{"formula": "gas-phase ion-pair dissociation e⁻ + NH₃ → NH₂⁺ + H⁻ + e⁻", "xc": "CCSD(T)//ωB97X-D3(BJ)", "remark": "not checked against measurements", "reaction threshold energy from thermochemistry at 0 K [eV]": 14.94}
{"formula": "amorphous InGaZnO4 (cooled at 270 K/ps)", "case": "In atom (bonded to 5 O at 2.08 to 2.26 Å), defect-free, quenched sample 4", "xc": "r²SCAN", "remark": "such values missed their lab check, which had only other elements; a learned potential made the glass", "C_Q (e²qQ/h) of ¹¹⁵In [MHz]": -186, "η (EFG)": 0.59}
{"formula": "SiClI adsorbed on Si/Ti-terminated C54-TiSi2(131) (axes a < b < c)", "xc": "r2SCAN+rVV10//rev-vdW-DF2", "remark": "the same calculation in rev-vdW-DF2 missed its lab check", "ΔE_form (ref. HCl(g), SiH₄(g), HI(g), H₂(g)) [eV]": -4.01}
{"formula": "HfN", "sg": "Fm-3m, #225", "case": "Co diffusion via vacancies, on N's site, paired with a vacancy of N", "xc": "RPBE on r2SCAN geometries", "remark": "not checked against measurements; activation energies built on it missed their lab check", "migration barrier in all three dimensions [eV]": 2.77, "maximum saddle-point energy of the dopant-moving jumps, with the lowest dopant–vacancy pair as zero [eV]": 2.77}
{"formula": "interstitially incorporated H close to where the HfO₂/SiO₂ stack meets a strained Si₀.₇₅Ge₀.₂₅(001) layer pseudomorphic to Si", "case": "0.4 Å into the Si0.75Ge0.25 from interface 4, the lower (001) face of Si0.75Ge0.25 against SiO2, bonded to 2 Si at charge +1, bonded to 1 Si at charge -1", "xc": "TASK", "remark": "one site in one model; one charge is only metastable; its depth differs with its charge; the same calculation in HSE06 missed its lab check", "trap energy ET − EV for the +1/-1 transition, with respect to the Si₀.₇₅Ge₀.₂₅ valence band [eV]": -0.31, "trap energy ET − EV for the 0/-1 transition, with respect to the Si₀.₇₅Ge₀.₂₅ valence band [eV]": -1.26}
{"formula": "Bi₃Ba", "sg": "Pm-3m, #221", "case": "r2SCAN structure", "xc": "r2SCAN + spin-orbit coupling + Boltzmann transport with a constant mean free path", "remark": "not checked against measurements; without dispersion, so weakly bound layers or chains may lie too far apart; the lattice has imaginary phonons at 295 K in one or more functionals", "transverse orbital magnetoresistance Δρ/ρ at Bλ = 100 T nm (averaged over three axes) [%]": 1.7, "transverse orbital magnetoresistance Δρ/ρ at Bλ = 1000 T nm (averaged over three axes) [%]": 29, "ordinary (orbital) longitudinal magnetoresistance averaged over three axes at a field–mean-free-path product of 100 T nm [%]": 0.74, "ordinary (orbital) longitudinal magnetoresistance averaged over three axes at a field–mean-free-path product of 1000 T nm [%]": 13}
{"formula": "SiO2 on Si0.75Ge0.25(001) strained to Si", "case": "Si atom (bonded to 4 O at 1.61 to 1.64 Å; 3.3 Å from the defect's centre; 3.0 Å into the amorphous SiO2 from the interface) at interstitial H (charge +1; 4.5 Å into the amorphous SiO2 from the interface) in a stack", "xc": "HSE06", "remark": "one small model of the interface; the alloy is an ordered stand-in", "Si IAO charge (ground state) [e]": 1.84}
{"formula": "bare Ru(0001)", "case": "methoxo(methyl)bis(methylcyclopentadienyl)hafnium adsorbed on a full inhibitor layer of ethanol (bound by EtOH → C2H5O* + ½ H2; 5.7 per nm²), less one molecule per cell,, 1.57 nm² cell, gas at 10 Pa", "xc": "transition-state theory on optB88-vdW//r2SCAN+rVV10", "remark": "not checked against measurements; with estimated vibrations", "log₁₀ of the equilibrium fractional surface coverage of the undissociated molecule at 250 °C, reactions excluded": -7.6}
{"formula": "aqueous-phase acidic hydrolysis of the silicon–nitrogen bond by H₃O⁺ in silicon nitride modeled as the Si(OH)₃-N(SiH₃)₂ cluster", "case": "3 further explicit waters, etchant at 1 mol/L, associative path", "xc": "LC-ωPBE-D3(BJ)/SMD//B3LYP-D4", "remark": "this method missed its lab check", "relative Gibbs energy of the pre-reactive complex (25 °C, separated reactants as zero) [kJ/mol]": 31.4, "G_rel of the 1st TS (forming Si–O bond, 25 °C, zero at separated reactants) [kJ/mol]": 74.6, "Gibbs energy of the addition intermediate at 25 °C measured from the isolated reactants [kJ/mol]": 56.5, "relative Gibbs energy of TS2 (Si-N cleavage and H transfer, 25 °C, separated reactants = 0) [kJ/mol]": 61.8, "relative Gibbs energy of the post-reaction complex (25 °C, separated reactants as zero) [kJ/mol]": 6.3}
{"formula": "near-interfacial V_O in an amorphous Al₂O₃/InGaZn₄O₇ bilayer, both layers amorphous", "case": "0.7 Å into the amorphous Al2O3 from interface 1, at a site bonded to 2 Al + 1 Zn", "xc": "HSE06", "remark": "one site in one model", "total spin moment in charge state +2 [Bohr magnetons]": 0.00, "d_min(Al-Zn) across the vacancy, q = +2 [Å]": 4.32}
{"formula": "P on the Al site at the coincidence interface between Al₃Sc(111) and N-terminated TiN(111)", "case": "one solute atom per 0.87 nm², matched at 1:4 surface cells, rotated by 0°, TiN strained by -3.4% and -3.4%", "xc": "r²SCAN", "remark": "not checked against measurements; an idealized interface, with no sites tried inside the TiN", "solute segregation energy to the energetically preferred site from a substitutional site in bulk Al₃Sc (negative if bound) [eV]": -0.34}
{"formula": "aqueous oxidation of the Ge-Ge bond of GeH3-GeH3 (a cluster model of germanium) by HO2⁻", "case": "3 further explicit waters, etchant at 1 mol/L, one-step oxidation", "xc": "ωB97M-V/SMD//B3LYP-D4", "remark": "this method missed its lab check; probably too high, as this functional overestimates saddles with a long O-O bond; ωB97M-V's barriers for Ge and SiGe are far above those from measured etch rates", "gas-phase electronic energy component of the Gibbs free energy of activation at 25 °C [kJ/mol]": 4.0, "solvation part of ΔG_act (continuum model, T = 25 °C) [kJ/mol]": 67.6, "zero-point correction to the Gibbs free energy barrier at 25 °C [kJ/mol]": 3.0, "thermal enthalpy term in the activation free energy at 25 °C [kJ/mol]": 1.4, "activation entropy term −TΔS‡ at 25 °C [kJ/mol]": 46.6}